Computed values

Crystal  System  Theory  Remark  Harmonic wavenumber of the band's lowest mode [cm-1]  Harmonic wavenumber of the band's highest mode [cm-1]
(101) surface of α-cristobalite SiO2 with 4.9 Q³ silanols/nm²  band of the skeletal bend at CH bonded to two C and Hf (mixed with the bend of CH bonded to two C and Hf; skeletal bend at Hf bonded to 11 C and O; the higher in wavenumber of 2 such; 4 modes per cell) at the reacting site after the step O-H* + HfCp2Me2 → O-Hf(C5H5)2Me* + CH4, cell area 1.6 nm²  r2SCAN+rVV10  such values missed their lab check in r2SCAN+rVV10; the product may have lower forms  857  864